We ran PET-MAD-S 1.6 (machine-learned potential) on the (100) face of SnCa (Cmcm) (film thickness 9.6 Å) and found that its surface formation energy is 0.97 J m-2.
We ran DFT-LDA on C substituting for N (site 2 of 4) in Sc2AlN3 (P2/m) (16.7% C) (remark: doubtful) and found that its total spin moment ms of the cell is 0.000 Bohr magnetons and its max. atomic spin moment ms is 0.000 Bohr magnetons.
We ran PET-OMat-S (machine-learned potential) on the (100) face of Mn2CeGe2 (I4/mmm) (film thickness 3.9 Å) and found that its surface formation energy is 1.46 J m-2.
We ran PET-OMAD-S (machine-learned potential) on the (11-20) surface of InAlP2 (P3m1) (6.0 Å film) and found that its surface formation energy is 0.78 J m-2.
We ran DFT (PBE) on the (10-11) face of Al4Mg (R-3m) (film thickness 10.1 Å) and found that its surface formation energy is 0.82 J m-2.
When the (010) face of Ga3PAs2 (Imm2) (film thickness 17.8 Å) is calculated with DFT (PBEsol), the surface formation energy is 0.70 J m-2.
We ran r2SCAN+rVV10 on the (11-20) face of zinc silicon nitride (ZnSiN2) (P3m1) (film thickness 9.1 Å) (remark: doubtful: it includes the strain energy of another functional's geometry) and found that its surface formation energy is 1.37 J m-2.
We ran DFT-LDA on the (10-10) face of Pb5Sb (R32) (film thickness 3.4 Å) (remark: doubtful: it includes the strain energy of another functional's geometry) and found that its surface formation energy is 0.59 J m-2.
We ran HSE06 hybrid DFT on Pb2Ge2SSeTe2 (Pmm2) and found that its theoretical band gap is 0.71 eV.
We ran DFT (PBE) on a Mo atom occupying a Fe lattice site (Mo_Fe) in CoFeBaAs2 (I-4m2) (1 of 5 replaced) and found that its substitutional energy is 0.29 eV.
We ran DFT (PBEsol) on a neutral Ca monovacancy (V_Ca) in HfCaO2F2 (R3m) (24-atom supercell) and found that its total spin moment ms of the cell is 2 Bohr magnetons and its max. atomic spin moment ms is 0.311 Bohr magnetons.
When the (010) face of SnAl2CdSb4 (Cm) (film thickness 4.5 Å) is calculated with DFT (PBEsol), the ionization energy is 4.98 eV.
We ran DFT (PBE) on the (100) surface of MnP-type NiSi (Pnma) (13.0 Å film) and found that its mean density of states in a window of roughly ±0.2 eV centred on EF is 0.451 states/eV per atom.
We ran DFT (PBE) on the (11-20) face of Cd2AsCl (P3m1) (film thickness 9.0 Å) and found that its mean nearest-neighbor separation is 2.592 angstrom, its separation of the film's two opposite outermost atomic planes is 7.851 angstrom and its shortest interatomic distance is 2.544 angstrom.
When an atomically thin sheet of ReMoS2Se2 (Cm) (1L) is calculated with PBE+D3(BJ) (remark: doubtful), the workfunction is 4.72 eV.
We ran r2SCAN meta-GGA on a Cl atom occupying an O lattice site (Cl_O) (site 4 of 4) in ScLuSi2O7 (C2) (1 of 21 replaced) and found that its unit-cell edge length a is 6.777 angstrom, its unit-cell parameter b is 8.814 angstrom, its unit cell dimension c is 4.748 angstrom, its average nearest-neighbor distance at the doped site is 2.091 angstrom and its lattice volume change on a per-atom basis is 5.244 %.